Q: What does PBEsol with a finer k-mesh on r2SCAN+rVV10 geometries give for a short-circuited Mo(110)/Hf$_{0.5}$Zr$_{0.5}$O$_2$(001)/Mo(110) capacitor with a polar Pca2_1 film (8 cation planes thick, ordered alloy, bcc Mo strained to fit the film, abrupt single-domain model, polarization counted from cubic fluorite, polarized from bottom to top, with one O vacancy between cation planes 2 and 3 from the bottom, on a site that is fourfold in the bulk, one per 79 Å², neutral cell) (remark: not checked against measurements)?
A: The vacancy formation energy E$_f$ (O$_2$ reference at 0 K, no correction) is 5.95 eV.

Q: What does RPBE on r2SCAN+rVV10 geometries give for a shorted capacitor of polar (Pca21) Hf0.5Zr0.5O2 (001) between IrAl(110) electrodes (8 cation planes thick, ordered alloy, CsCl-type IrAl strained to fit the film, abrupt single-domain model, polarization counted from cubic fluorite, polarized from bottom to top, with one O vacancy in the outermost layer at the bottom interface, one per 79 Å², neutral cell) (remark: not checked against measurements)?
A: The vacancy formation energy E$_f$ (O$_2$ reference at 0 K, no correction) is 2.64 eV.

Task: estimate the RPBE on r2SCAN+rVV10 geometries result for a shorted capacitor of polar (Pca21) Hf0.5Zr0.5O2 (001) between RhAl(110) electrodes (8 cation planes thick, ordered alloy, CsCl-type RhAl strained to fit the film, abrupt single-domain model, polarization counted from cubic fluorite, polarized from bottom to top, with one O vacancy in the outermost layer at the top interface, one per 79 Å², neutral cell) (remark: not checked against measurements).
Answer: vacancy formation energy E$_f$ (O$_2$ reference at 0 K, no correction) 3.55 eV

Q: What does PBEsol on r2SCAN+rVV10 geometries give for a shorted capacitor of polar (Pca21) Hf0.5Zr0.5O2 (111) between Ru(0001) electrodes (6 cation planes thick, ordered alloy, hcp Ru strained to fit the film, abrupt single-domain model, polarization counted from cubic fluorite, polarized from bottom to top, with one O vacancy just above cation plane 1 from the bottom (by its place in the cubic fluorite), on a site that is fourfold in the bulk, one per 45 Å², neutral cell) (remark: not checked against measurements)?
A: The vacancy formation energy E$_f$ (O$_2$ reference at 0 K, no correction) is 4.55 eV.

Q: What does spin-polarized r2SCAN+rVV10 on geometries relaxed without spin give for polar o-phase (Pca21) Hf$_{0.5}$Zr$_{0.5}$O$_2$(001) with RuAl(110) top and bottom contacts shorted together (8 cation planes thick, ordered alloy, CsCl-type RuAl strained to fit the film, abrupt single-domain model, polarization counted from cubic fluorite, polarized from bottom to top, with one O vacancy in the outermost layer at the top interface, one per 79 Å², neutral cell) (remark: not checked against measurements)?
A: The vacancy formation energy E$_f$ (O$_2$ reference at 0 K, no correction) is 3.98 eV.

Task: estimate the PBEsol with a finer k-mesh on r2SCAN+rVV10 geometries result for a short-circuited Rh(110)/Hf$_{0.5}$Zr$_{0.5}$O$_2$(001)/Rh(110) capacitor with a polar Pca2_1 film (8 cation planes thick, ordered alloy, fcc Rh strained to fit the film, abrupt single-domain model, polarization counted from cubic fluorite, polarized from bottom to top, with one O vacancy in the outermost layer at the top interface, one per 79 Å², neutral cell) (remark: not checked against measurements).
Answer: vacancy formation energy E$_f$ (O$_2$ reference at 0 K, no correction) 3.67 eV

Task: estimate the LDA on r2SCAN+rVV10 geometries result for a short-circuited IrO$_2$(100)/Hf$_{0.5}$Zr$_{0.5}$O$_2$(001)/IrO$_2$(100) capacitor with a polar Pca2_1 film and O-terminated electrodes (8 cation planes thick, ordered alloy, rutile IrO2 strained to fit the film, abrupt single-domain model, polarization counted from cubic fluorite, polarized from bottom to top, with one O vacancy in the outermost layer at the bottom interface, one per 79 Å², neutral cell) (remark: not checked against measurements; includes a change in the film far from the defect; the film became distorted at an interface).
Answer: vacancy formation energy E$_f$ (O$_2$ reference at 0 K, no correction) 2.95 eV

Task: estimate the PBEsol with a finer k-mesh on r2SCAN+rVV10 geometries result for a short-circuited TiN(111)/Hf$_{0.5}$Zr$_{0.5}$O$_2$(001)/TiN(111) capacitor with a polar Pca2_1 film and Ti-terminated electrodes (8 cation planes thick, ordered alloy, rock-salt TiN strained to fit the film, abrupt single-domain model, polarization counted from cubic fluorite, polarized from bottom to top, with one O vacancy between cation planes 7 and 8 from the bottom, on a site that is threefold in the bulk, one per 79 Å², neutral cell) (remark: not checked against measurements; the film became distorted at an interface).
Answer: vacancy formation energy E$_f$ (O$_2$ reference at 0 K, no correction) 5.54 eV